Computed values

Y6N3S2O (C2/m) (keeping the Sc6N3S2O lattice) was studied in LDA, where its near-Fermi-level density of states (DOS, window half-width ≈ 0.4 eV) equals 0.223 states/eV per atom.
Within GGA-PBEsol, La2AuZn3 (Pmm2) is found to have a near-Fermi-level density of states (DOS, window half-width ≈ 0.4 eV) of 0.809 states/eV per atom and a highest phonon frequency at q = 0 for the cell used in the calculation of 181.8 cm⁻¹.